According to HSE06 on r²SCAN geometries, an O atom (bonded to 3 In at 2.03 to 2.28 Å) in amorphous InGaZnO<sub>4</sub> cooled from the melt at 270 K/ps (pristine structure from quench run 8) (remark: such values missed their lab check; a learned potential made the glass) has a C_Q (e²qQ/h) of ¹⁷O of -3.73 MHz. At the r2SCAN level, an O atom (bonded to 1 In and 2 Ga at 1.84 to 2.33 Å) in non-crystalline In–Ga–Zn oxide with [In]:[Ga]:[Zn] = 4:2:3 (pristine structure from quench run 1) (remark: such values missed their lab check; a learned potential made the glass) shows a C_Q (e²qQ/h) of ¹⁷O of 5.55 MHz and a quadrupolar asymmetry of 0.48. At the r²SCAN with semicore states level, an O atom (bonded to 2 In, 1 Ga and 1 Zn at 1.85 to 2.35 Å) in non-crystalline In–Ga–Zn oxide with [In]:[Ga]:[Zn] = 2:2:1 (pristine structure from quench run 3) (remark: such values missed their lab check; a learned potential made the glass) shows a C_Q (e²qQ/h) of ¹⁷O of -1.94 MHz. According to HSE06 on r²SCAN geometries, an O atom (bonded to 2 In and 2 Zn; 3.82 Å from the defect) at interstitial H (charge +1; as a hydroxyl; nearest metals Zn at 2.3 Å, Zn at 2.4 Å, In at 2.6 Å, In at 2.6 Å and In at 2.8 Å) in amorphous In-Ga-Zn oxide (In:Ga:Zn = 3:1:2) (remark: such values missed their lab check; a learned potential made the glass) has a C_Q (e²qQ/h) of ¹⁷O of -1.22 MHz. According to r2SCAN, an O atom (bonded to 1 Ga and 3 Zn; 3.03 Å from the defect) at an O vacancy (charge +2; the missing O was bonded to 2 In, 1 Ga and 1 Zn; nearest metals In at 1.9 Å, Zn at 2.0 Å, Ga at 2.4 Å, In at 2.6 Å and Zn at 3.2 Å) in non-crystalline In–Ga–Zn oxide with [In]:[Ga]:[Zn] = 1:1:4 (remark: such values missed their lab check; a learned potential made the glass; the sign means little, as η is near 1) has a C_Q (e²qQ/h) of ¹⁷O of 2.79 MHz and a quadrupolar asymmetry of 0.92.